silver chromium disulfide (space group P63/mmc) / DFT-r2SCAN / electron DOS effective mass 2.2 m_0 / conduction-band effective DOS at 300 K 8.1e+19 cm⁻³ / energy distance to the next-lowest conduction band with the same spin orientation 0.50 eV / hole effective mass 1.7 m_0 / hole DOS effective mass 2.3 m_0 / effective DOS N_v (T = 300 K) 8.6e+19 cm⁻³
PuMgTlCl6 (space group P-31c) / r2SCAN+rVV10 / energy offset ΔE to the next same-spin valence band 0.00 eV / depth of the opposite-spin valence-band top below the VBM 1.50 eV
UO10H2S2 (space group P21/c) / r2SCAN with spin–orbit coupling / spin splitting of the valence band 0.00 meV / valence-band spin-splitting constant 0.00 eV Å / spin-splitting energy ΔE (CB) 0.00 meV / spin-splitting parameter α of the conduction band 0.00 eV Å
InIr4Ca2Ge3 (space group P-4m2) / DFT-r2SCAN / minimum iridium–germanium bond distance d_min 2.43 Å / minimum iridium–indium bond distance d_min 2.61 Å / minimum calcium–iridium bond distance d_min 3.21 Å
Zn9Pd3Ba (space group C2/m) / DFT-r2SCAN / Fermi-level density of states 0.40 per eV per atom
Fe6GeSi (space group P4/mmm) / DFT-r2SCAN / Fermi-level density of states 0.72 per eV per atom
BaCa3Mg4 (space group P4/mmm) / DFT-r2SCAN / Re ε_r at 633 nm wavelength -5.7 / imaginary relative permittivity (2nk) at 633 nm 11
Mn7CuLa8O24 (space group Pm-3m) / r2SCAN+U / minimum manganese–oxygen bond distance d_min 1.90 Å / minimum copper–oxygen bond distance d_min 1.99 Å / minimum lanthanum–oxygen bond distance d_min 2.72 Å
copper(II) tantalate (space group Pmmm) / r2SCAN+U / magnetic moment per atom 0.06 μ_B/atom
Ir2NiHf (space group P4/mmm) / DFT-r2SCAN / PDOS(E_F) of hafnium 5d orbitals per eV per atom of Hf 0.16 / PDOS(E_F) of nickel 3d orbitals per eV per atom of Ni 0.67 / PDOS(E_F) of iridium 5d orbitals per eV per atom of Ir 0.75
Zn4PtMg (space group F-43m) / DFT-r2SCAN / interband ε_2 at 3 eV 29 / interband ε_2 at 5 eV 7.0
LiCu(SO4)(OH) (space group P21/m) / DFT-HSE06 / largest absolute integrated magnetization in any Cu atomic sphere 0.77 μB
Sn4Ni3U3 (space group I-43d) / DFT-r2SCAN / interband ε_2 at 0.5 eV 58 / interband ε_2 at 0.75 eV 44 / interband ε_2 at 1 eV 37 / interband ε_2 at 1.25 eV 32 / interband ε_2 at 1.5 eV 25 / interband ε_2 at 2 eV 17
Zn2Ni4Y3 (space group Amm2) / DFT-r2SCAN / Drude plasma energy ħΩ_p 3.91 eV / rms Fermi velocity ⟨v_F²⟩^(1/2) 3.78 ×10⁵ m/s / resistivity–mean free path product (ρλ) 12.9 ×10⁻¹⁶ Ω m² / minimum unscreened plasma frequency 3.50 eV / maximum Drude plasma frequency 4.36 eV / product of resistivity and electron mean free path along the most favourable axis 9.93 ×10⁻¹⁶ Ω m²
CoTiSi (space group Pnma) / DFT-r2SCAN / magnetic moment per atom 0.28 μ_B/atom
AlCu2TeSe2 (space group Cmc21) / DFT-r2SCAN / ρλ product along the least favorable axis 44.8 ×10⁻¹⁶ Ω m²